rhombohedral lanthanum aluminate, interstitial tantalum atom | DFT (r2SCAN) (remark: this charge state isn't settled) | Bader charge of the Ta atom in charge state +2: 1.74 e | Bader charge of the Ta atom in charge state +1: 1.44 e | Bader charge of the Ta atom in charge state 0: 1.18 e | Bader charge of the Ta atom in charge state -1: 0.99 e